Computed values

compound & space group & system & functional & remark & result \\
\hline
gaseous NbF5(SMe2) & - & name: (dimethyl sulfide)pentafluoroniobium & binary-encounter-Bethe (BEB) theory on Hartree-Fock orbitals with an ωB97M-V threshold & not checked against measurements & peak value of the total electron ionisation cross-section Q_ion 15.7 Å²; electron kinetic energy at the ionisation cross-section peak (E_peak) 100 eV \\
AuCu & P4/mmm & decohesion between adjacent (111) planes, tetragonal L1_0, initial layer spacing d = 2.23 Å across the cleavage plane, two mixed Cu/Au-terminated surfaces & r2SCAN+rVV10 on r2SCAN geometries & not checked against measurements & relaxed work of separation W_sep in the 1×1 surface cell (both surfaces combined) 2.86 J m⁻²; sum of the unrelaxed surface energies of the two cleavage faces (γ_1 + γ_2) 2.90 J m⁻²; maximum traction under rigid separation (estimated at the r2SCAN peak-traction opening) 18.3 GPa \\
a-InGaZnO (In:Ga:Zn = 1:2:1) & - & O atom (neighbours Ga at 1.84 Å (which has 4 O), Zn at 1.91 Å (4 O), In at 2.15 Å (5 O)), pristine structure from quench run 6 & r2SCAN ΔSCF & not checked against measurements; a learned potential made the glass & core-electron binding energy shift ΔCEBE of O 1s from the O mean in the defect-free film 0.07 eV \\
Ir(111) (clean) & - & band of the antisymmetric Ir-C stretch of CH2 bonded to two Ir (one mode per cell) at the reacting site after the step Me* → CH2* + H* (earlier: Me is adsorbed alone), in-plane cell area of 1.0 nm² & r2SCAN+rVV10 & such values missed their lab check in r2SCAN+rVV10; other bonds also changed, which the equation doesn't show; the product may have lower forms & band position (harmonic approximation) 390 cm^-1; harmonic wavenumber after deuteration (H → D) 368 cm^-1 \\
isolated Pt adatom on W(110) under 1.5% biaxial compressive strain & - & - & transition-state theory on PBEsol with r2SCAN+rVV10's prefactor & not checked against measurements & single-path hopping rate in the most favorable direction at 25 °C 8.4 s⁻¹; single-path hopping rate in the most favorable direction at 100 °C 1400 s⁻¹; single-path hopping rate in the most favorable direction at 250 °C 450000 s⁻¹; single-path hopping rate in the most favorable direction at 400 °C 1.1e+07 s⁻¹ \\
the aqueous oxidation of the Ge-Si bond of GeH2(SiH3)-SiH3 (a cluster model of SiGe) by H2O2 & - & 6 further explicit waters, etchant at 1 mol/L, multistep oxidation & r2SCAN-D4/SMD//B3LYP-D4 & this method missed its lab check & Gibbs free energy of association of the separated reactants into the reactant complex at 25 °C 27.1 kJ mol⁻¹; free energy of the Si–O bond-forming transition state TS1 relative to the isolated reactants at 25 °C 80.2 kJ mol⁻¹; G(INT1) − G(separated reactants) at 25 °C with the bond intact 74.6 kJ mol⁻¹; ΔG(isolated reactants → transition state 2) for cleavage of the Ge–Si bond at 25 °C 103.1 kJ mol⁻¹; G(INT2) − G(separated reactants) at 25 °C (bond cleaved, no new bond in its place) 89.6 kJ mol⁻¹; Gibbs energy of the third transition state relative to the separated reactants (Ge-O forms, O-O breaks and H transfer, 25 °C) 103.8 kJ/mol \\
TaSi2 & P6222 & S migration by the interstitial mechanism, at rest S takes a site of Si and pushes that atom out & r2SCAN+rVV10 on rescaled r2SCAN geometries & not checked against measurements; reaching this path from the most stable site may cost more & diffusion barrier along [001] without ZPE correction 0.74 eV; E_m along [001] (incl. r2SCAN ZPE) 0.72 eV \\
a-InGaZnO (In:Ga:Zn = 1:4:1) & - & O atom (bonded to 1 Ga and 2 Zn; to 2 Ga and 2 Zn without the defect; 3.01 Å from the defect) at an O vacancy holding two H (charge 0; as two H on metals; the missing O was bonded to 1 In, 1 Ga and 2 Zn; nearest metals Zn at 1.9 Å, Zn at 2.0 Å, In at 2.2 Å, Ga at 2.3 Å and Ga at 3.6 Å) & DFT (r2SCAN) & not checked against measurements; a learned potential made the glass; includes a lasting rearrangement of the glass; with the core hole its sign may differ & initial-state contribution to the O 1s binding energy shift from the average over O atoms in the defect-free film -0.19 eV; initial-state O 1s core-level binding energy shift relative to the same atom in the defect-free structure 0.05 eV \\
amorphous In-Ga-Zn oxide (In:Ga:Zn = 5:1:3) & - & In atom (bonded to 5 O at 2.09 to 2.21 Å), defect-free, quenched sample 5 & DFT (r2SCAN) & such values missed their lab check, which had only other elements; a learned potential made the glass & quadrupole coupling constant C_Q of ¹¹⁵In 232 MHz; asymmetry parameter η of the electric field gradient tensor 0.61 \\
bare tetragonal W2N(001), of the β-Mo2N type & - & ordered monolayer of the thiol C10H5F17S (R-SH → RS* + ½ H2, R = 1H,1H,2H,2H-perfluorodecyl), 2.18 molecules per nm², 2 per cell & rev-vdW-DF2 & this kind of calculation missed its lab check & coating thickness t (highest atom of the surface before coating to highest atom of the monolayer, H ignored) 10.3 angstrom \\
gas-phase abstraction from Si(CH3)4 by NH2 to form Si(CH2)(CH3)3 and NH3 & - & - & PW6B95-D3(BJ)//ωB97X-D3(BJ) & - & enthalpy of reaction at 298 K -22.3 kJ mol⁻¹ \\
a-Si2N2O (1.7 NH2 nm⁻², 3.4 OH nm⁻², 3.4 NH nm⁻²) & - & etch step (*O)Si(OH)3 + H2O(g) → *OH + Si(OH)4(g) (H2O breaking the last Si-O back bond, with a neighbouring group of the surface as the proton's relay; once the site has reacted with 2 H2O), scission of the 1.62 Å bond at the Si with starting Si-O bonds of 1.62, 1.62, 1.63 and 1.63 Å, in-plane cell area 1.18 nm² & transition-state theory on HSE06-D3(BJ)//r2SCAN+rVV10 & r2SCAN+rVV10 missed its lab check on barriers; its edge-sharing tetrahedra may be unusually reactive; one patch of a glass that a learned potential made; one site of one small amorphous model; the products lie above the transition state; the surface is metastable, as it has a lower form & log10 of the elementary-step rate per free surface site in s⁻¹ from the gas at p = 1 Torr and T = 25 °C -14.1; log10 of the elementary-step rate per free surface site in s⁻¹ from the gas at p = 1 Torr and T = 250 °C -7.1; log10 of the elementary-step rate per free surface site in s⁻¹ from the gas at p = 1 Torr and T = 600 °C -3.3; log10 k (k in s⁻¹, reaction from the adsorbed state, 25 °C) -10.8; log10 k (k in s⁻¹, reaction from the adsorbed state, 250 °C) -0.8; log10 k (k in s⁻¹, reaction from the adsorbed state, 600 °C) 4.4 \\
low-cristobalite SiO2(101) (single-silanol coverage: 4.9 nm⁻²) & - & band of the O-H stretch of weakly hydrogen-bonded OH bonded to Si (the higher in wavenumber of 2 such; 2 modes per cell) at the reacting site before the step Sn-O-H* + HfCl4 → Sn-O-HfCl3* + HCl (earlier: SnCl4 binds at O-H and loses Cl as HCl, then H2O replaces the grafted group's Cl with OH, releasing HCl (three times)), in-plane cell area of 1.6 nm² & rev-vdW-DF2 & not checked against measurements & surface-normal component of the infrared intensity per cell 17 km/mol \\
monoclinic ZrO2 & P21/c & Y on Zr's site next to a vacancy of O, charge 0, spin 1/2, on the O site with 3 Zr at a mean 2.09 Å, about C1 symmetry, nucleus: Zr with 6 O at 2.04 to 2.26 Å, with the most spin & DD-PBE0 on HSE06 geometries & hardly checked against measurements for such a metal; much of the isotropic part may be the PAW potential's error; the isotropic part is numerically unsure by about 3 MHz; the orbital term is left out, and may be large; the isotropic part lacks core polarization & ⁹¹Zr Fermi contact term A_iso -82.4 MHz \\
Ge–Si bond cleavage in GeH3-SiH3 (SiGe cluster model) by OH⁻ and N(CH3)4⁺ in aqueous solution & - & 3 extra explicit H2O, [preassociated etchant] = 1 M, direct route, no adduct & ωB97M-V/SMD//B3LYP-D4 & this method missed its lab check; ωB97M-V's barriers for Ge and SiGe are far above those from measured etch rates & maximum Gibbs energy rise from the reactants or any minimum to a later transition state at 25 °C 108.3 kJ mol⁻¹; per-bond log10 TST rate (rate in s⁻¹) for 1 M preassociated etchant at T = 25 °C -6.2 \\
bare monoclinic HfO2(001) & - & C atom (bonded to O, and to O and Hf of the surface) of intact adsorbed CO, coverage 0.95 per nm² & r2SCAN on r2SCAN+rVV10 geometries & the surface is metastable, as it has a lower form; a bond of the surface opens & ground-state partial charge on C from Bader analysis 1.19 e \\
4H-SiC(000-1), with one H on each top C atom, after adsorbing 2.0 HF per nm² & - & removal of one surface atom as SiF(g), 0.98 nm² cell & HSE06//r2SCAN+rVV10 & not checked against measurements; a rebuilt layer, which a real surface needn't reach; an upper bound; on the hexagonally stacked one of this polytype's two terraces & removal energy at the easiest site found, with any ligands taken from the surface 8.86 eV \\
Ti5Si3 & P63/mcm & H migration by the interstitial mechanism, at the highest saddle for diffusion along [001], H next to 3 Ti & DFT (r2SCAN) & - & net Bader charge of hydrogen -0.78 e; hydrogen atomic volume V from Bader partitioning 7.2 Å^3 \\
gaseous Co(SiCl3)(acac) & - & acac: acetylacetonate & r2SCAN-D4//ωB97X-D3(BJ) & - & ΔE(doublet − quartet) 8.5 kJ mol⁻¹ \\
reaction Ni(EtCp)2* → Ni(EtCp)* + (EtCp)* on Al-terminated Ni2Al3(10-11) & - & - & harmonic transition-state theory on optB88-vdW//rev-vdW-DF2 & the same calculation in rev-vdW-DF2 missed its lab check on barriers; DFT didn't follow the whole path; the saddle is mainly another motion than the bond's breaking & base-10 logarithm of the forward reaction rate constant in s⁻¹ at 200 °C 5.2; base-10 logarithm of the forward reaction rate constant in s⁻¹ at 300 °C 6.7; base-10 logarithm of the forward reaction rate constant in s⁻¹ at 400 °C 7.7; log10 of the reverse rate constant in s⁻¹ at 300 °C, per site at unit coverages -21.8; log10 of the reaction probability per gas-surface collision at 300 °C 0.0 \\
Cu(100) (clean surface) & - & surface Cu atom (bonded to 8 Cu, and to O of the adsorbate; 0.1 Å above the adsorbate-free surface's top heavy atom; one of 4 alike) beside reacted N2O (split into N2 (on Cu) and O (on Cu)), adsorbed at an areal density of 0.99/nm² & r2SCAN ΔSCF on r2SCAN+rVV10 geometries & other products may be lower & Cu 2p3/2 BE (vs. E_F, one-point calibration to experiment) 932.34 eV; Cu 2p3/2 binding energy shift relative to the substrate peak -0.46 eV; Cu 2p3/2 XPS shift due to initial-state effects, measured from the substrate's own peak -0.52 eV; final-state (screening) contribution to the Cu 2p3/2 binding energy shift from the substrate line 0.06 eV \\
H-containing amorphous SiBCN (8 at.% H, simulated as Si28B24N54C8H10) & - & reaction Si-N + CH3OH → Si-OCH3 + H-N of one molecule with one Si-N bond, single typical site: bond length 1.79 Å, Si under attack with 4 N neighbors, departing N with 3 Si neighbors and angles to the bond of 114° and 132° & r2SCAN+rVV10 & the glass is a bond-switching model; other bonds change too; this glass's gap and easiest reactions may be those of defects; the attacked bond doesn't fully break & ΔZPE‡ relative to the separated gas molecule and glass host -0.01 eV; ZPVE contribution to the reaction energy ΔE_r (w.r.t. the gas-phase reactant and guest-free glass) 0.12 eV \\
amorphous In2O3 & - & In atom (bonded to 5 O; to 6 O without the defect; 2.14 Å from the defect) at an O vacancy (charge +2; the missing O was bonded to 4 In; nearest metals In at 2.1 Å, In at 2.1 Å, In at 2.6 Å, In at 3.0 Å and In at 3.5 Å) & DFT (r2SCAN) & not checked against measurements; a learned potential made the glass; without the cell's charged background, about 0.2 eV higher per unit of positive charge; with the core hole its sign may differ & initial-state contribution to the In 1s binding energy shift from the average over In atoms in the defect-free film 0.45 eV; initial-state In 1s core-level binding energy shift relative to the same atom in the defect-free structure 0.16 eV \\
amorphous gallium zinc oxide with an atomic Ga:Zn ratio of 5:1 & - & Zn atom (neighbours O at 1.90, 1.93, 1.95 and 2.36 Å; H at 1.74 Å; nearest metal Ga at 2.96 Å; 1.74 Å from the defect) at an O vacancy holding two H (charge +1; as two H on metals; the missing O was bonded to 2 Ga and 1 Zn; nearest metals Ga at 1.8 Å, Ga at 2.2 Å, Zn at 2.3 Å, Ga at 2.9 Å and Ga at 3.2 Å) & LAK on r2SCAN geometries & a learned potential made the glass; the structure isn't a minimum in HSE06; this form is never the stable one in HSE06 & s-orbital spin population in the atom's PAW sphere -0.010 electrons; p component of the local spin magnetization in the PAW sphere 0.022 electrons; on-site d spin population (PAW sphere) 0.075 electrons \\
SiO2 on (1-100)-oriented SiC (4H polytype) & - & Si atom (bonded to 4 O at 1.59 to 1.65 Å; 3.3 Å from the defect's centre; 2.0 Å into the amorphous SiO2 from the interface) at a Si dangling bond (backed by three C) (charge 0; spin moment 1 μB; 0.4 Å into the 4H-SiC from the interface) in a stack & r2SCAN ΔSCF on HSE06 geometries & atoms' shifts narrowly missed their lab check; one small model of the interface; the mean of any spin-split line; the frozen core made Si's shifts 12% too large in test molecules; includes this model's interface dipole & Si 2p binding energy minus its average over interior sites of the 4H-SiC without the defect 2.00 eV \\
product-side complex on the gas-phase ligand-exchange pathway from MoH3Cl2 + SiH4 to MoH4Cl + SiH3Cl & - & spin doublet & PBE0-D3(BJ)//ωB97X-D3(BJ) & not checked against measurements & ΔH_298 with respect to the isolated reactants -19.4 kJ mol⁻¹ \\
hydrogenated amorphous silicon carbide (SiC:H) with 42% H (modelled as Si40C44H60) & - & reaction Si-Si + HBr → Si-Br + H-Si of one molecule with one Si-Si bond, at one 2.39 Å bond picked for a low transition state, for a low product and as typical, with the attacked Si bonded to 2 C and 2 Si, and the leaving Si to 1 H, 2 C and 1 Si at angles of 98°, 116° and 116° to the bond & r2SCAN on r2SCAN+rVV10 geometries & the same calculation in r2SCAN+rVV10 missed its lab check on reaction energies; the glass is a bond-switching model & reaction energy ΔE referenced to the isolated molecule and the bare glass, negative if favorable -0.08 eV \\
amorphous Ga-Zn oxide (Ga:Zn = 1:2) & - & O atom (bonded to 1 Ga and 3 Zn; to 1 Ga and 2 Zn without the defect; 3.54 Å from the defect) at an O vacancy with one H 2.1 Å away (charge +1; as H on metal; the missing O was bonded to 3 Ga; the metals nearest to the vacant site are Ga at 1.9 Å, Ga at 2.2 Å, Ga at 2.4 Å, Zn at 2.6 Å and Zn at 2.7 Å) & DFT (r2SCAN) & not checked against measurements; a learned potential made the glass; without the cell's charged background, about 0.2 eV higher per unit of positive charge; with the core hole its sign may differ & initial-state contribution to the O 1s binding energy shift from the average over O atoms in the defect-free film -0.08 eV; initial-state O 1s core-level binding energy shift relative to the same atom in the defect-free structure 0.36 eV \\
niobium metal & Im-3m & pure shear stress on the (112) plane in the [11-1] direction & DFT (r2SCAN) & the structure may change to another form before the highest stress & minimum eigenvalue of the acoustic tensor at 17.5% shear strain 14.6 GPa; minimum eigenvalue of the acoustic tensor at 28% shear strain 5.4 GPa \\
NH3(ads) → NH2(ads) + H(ads) on Mo(110) at an I precoverage of 6.2 nm⁻² & - & in-plane cell area 1.12 nm² & r2SCAN+rVV10//rev-vdW-DF2 & not checked against measurements & ΔE of reaction with adsorbates at infinite separation -0.62 eV \\
SiO2 on Si0.5Ge0.5(001) strained to Si & - & Si dangling bond (backed by two Si and one Ge, a model of the Pb1 centre) near the interface, 1.0 Å into the Si0.5Ge0.5 from interface 1, total charge 0, reaction: Si-H → H in one of that atom's back bonds & hybrid DFT (HSE06) & one path at one site in one model; the end is hardly a minimum; this method missed its lab check & reverse barrier 0.03 eV; reaction energy, ΔE 1.89 eV \\
wurtzite GaN & P63mc & Cd on Ga's site next to S on N's site, charge +1, spin 1/2, about C1 symmetry, nucleus: Ga with 4 N at 1.93 to 1.95 Å, 1.95 Å from the atom with the most spin, the lower in isotropic coupling's size of 2 such & r2SCAN on HSE06 geometries & - & e²qQ/h for ⁶⁹Ga 9.09 MHz; spin-up minus spin-down electron count in the atom's Voronoi cell -0.003 electrons \\